{"formula": "alpha-Al2O3", "sg": "R-3c", "case": "complex formed by a C atom occupying an Al lattice site and an Y atom occupying an Al lattice site, charge +2, spin 1/2, about C1 symmetry, nucleus: C with 3 O at 1.29 to 1.30 Å, part of the defect, 2.99 Å from the atom with the most spin", "xc": "r²SCAN on HSE06 geometries", "atomic spin population (Voronoi partitioning) [electrons]": 0.000}
{"formula": "pseudomorphic Al0.25Ga0.75N/GaN(0001)", "case": "Ga atom (bonded to 3 N at 1.94 Å; 2.0 Å from the defect's centre; 6.1 Å into the Al0.25Ga0.75N from the interface at the N face (000-1) of GaN) at an N vacancy (charge +1; 6.1 Å into the Al0.25Ga0.75N from the interface at the Ga face (0001) of GaN) in a stack", "xc": "HSE06 ΔSCF", "remark": "atoms' shifts narrowly missed their lab check; one small model of the interface; the alloy is an ordered stand-in", "change in the same atom's Ga 2p binding energy on introducing the defect [eV]": 0.57}